Formula & Case & Method & Remark & Result \\
\hline
gas-phase proton-transfer reaction RuCl₄ + N₂H₄ → Ru(NH₂NH)Cl₃ + HCl & - & ωB97X-D3(BJ) & a ground state's spin is unsure; spin-contaminated & entropy of activation at 298 K and 1 bar (singlet pathway, from separated reactants) -172.6 J/(mol K); vibrational zero-point component of Δ‡H on the singlet PES referenced to the separated reactants -4.7 kJ mol⁻¹ \\
bare Cu(100) slab & one impact of a neutral 25 eV Ar atom, projectile launched perpendicular to the surface, aimed to miss one top-layer copper atom by 0.95 Å and another by 1.75 Å, 0 K target, depths taken from the highest host atom, negative above it & r2SCAN molecular dynamics & one trajectory, not a mean & kinetic energy carried by the projectile 1.2 fs into the trajectory 25.03 eV; kinetic energy carried by the projectile 7.1 fs into the trajectory 24.98 eV; kinetic energy carried by the projectile 13 fs into the trajectory 24.78 eV; kinetic energy carried by the projectile 19 fs into the trajectory 23.73 eV; kinetic energy carried by the projectile 25.3 fs into the trajectory 17.79 eV; kinetic energy carried by the projectile 29.9 fs into the trajectory 9.41 eV \\